Compound, Space group, Case, Method, Remark, Direction-averaged optical dielectric constant, Orientationally averaged refractive index in the long-wavelength limit
RhAgCs₂F₆, No. 225, -, DFT (PBEsol), doubtful, 3.583, 1.893
PdSrO₃, No. 12, (010) in-plane biaxial strain of +1%, r2SCAN+D3(BJ), -, 5.491, 2.343